compound & symmetry & case & theory & remark & result \\
\hline
Mg4SiGeO8 & P3m1 & - & PET-OMat-S+D3(BJ) (machine-learned potential) & - & G_VRH 65.47 GPa; polycrystalline Young's modulus (Hill) 165.6 GPa; highest phonon frequency at q = 0 for the cell used in the calculation 931.7 cm-1; E_mix (ref. Mg2SiO4 and Mg2GeO4, both P-3m1) 1.518 meV per atom; Hill-averaged Poisson ratio 0.265; longitudinal sound speed in the polycrystalline material 7.552 km s⁻¹ \\
Ti2InB6 & R-3m & - & PET-OMat-S (machine-learned potential) & - & K0 202 GPa \\
Sr2PtZnN & P4/mmm & - & PBEsol & - & E_f -0.47 eV per atom \\
RbSiH2 & C2 & - & r2SCAN & - & mean atomic volume 24.2 Å^3/atom \\
Sn4BN3 & Pm-3m & - & HSE06 & - & K0 160 GPa \\
MgCdZn2O4 & P-42m & - & PBEsol & doubtful & static relative permittivity 9.7 \\
GaTaO4 (gallium tantalate) & F-43m & - & r2SCAN & - & E_f -2.53 eV per atom \\
Ga2Al2AsSb3 & R3m & - & PET-OMat-S (machine-learned potential) & - & mean atomic volume 28.6 Å^3/atom \\
MgGa2S4 & Cmcm & - & HSE06 & - & effective mass of electrons 0.27 m_e \\
Sr2CdPbS4 & P2/m & - & rev-vdW-DF2 & doubtful: it includes the strain energy of another functional's geometry & E_f -1.44 eV per atom \\
Cd3Hg2S4Te & Imm2 & at 2 GPa & LDA & - & theoretical VBM–CBM gap 0.00 eV \\
V7Pt & Im-3m & - & MACE-MPA-0 (machine-learned potential) & without LO-TO splitting & highest-frequency Γ mode without LO–TO splitting 291 cm-1 \\